First-principles data

Crystal, Symmetry, System, Theory, Remark, Result
Y2Si3O3N4, P21, -, DD-RSH-CAM with spin-orbit coupling, -, calculated lowest direct band-to-band transition energy minus band gap in DD-RSH-CAM 0.53 eV
Ti3O4F, C2/m, -, DFT (r2SCAN), -, modulus of rigidity 69 GPa; modulus of elasticity 181 GPa
Mg3CdS4, P-4m2, -, r²SCAN+rVV10, -, atomic volume 23 Å³/atom
Pb2As2O5, P21/c, -, DD-r²SCANH with spin-orbit coupling, -, "bandgap difference (lowest direct − fundamental, DD-r2SCANH) 0.06 eV"
TaNbS4, Pm, -, r²SCAN+D4, -, bulk modulus 48 GPa
tetragonal SiS2, I-42d, V on Si's site, "the study of a defect (r²SCAN, against HSE06's band edges)", -, "formation energy of the defect with the Fermi level at mid-gap, under growth conditions that favour it 0.93 eV"
CaCo2Si3, I4/mmm, -, DFT (r2SCAN), -, atomic volume 15 Å³/atom
HfSnO3(010), Pbam, -, DFT (r2SCAN), -, electron affinity at the semilocal level 1.99 eV; IE (semilocal DFT) 4.78 eV
MgGaAlS4(100), I-4, -, DFT (r2SCAN), -, surface energy per unit area 0.7 J/m²
Co3O4, Fd-3m, (111) surface, DFT (r2SCAN), may be polar, surface energy per unit area 2.0 J/m²
Ga3AlP4, I-42m, -, r²SCAN+rVV10, -, magnetic moment per atom 0.0 μB per atom
Ba6CeO8, Fm-3m, -, DFT (r2SCAN), -, single-particle level of the hole polaron measured from the VBM 1.10 eV; energy gain upon hole self-trapping 0.31 eV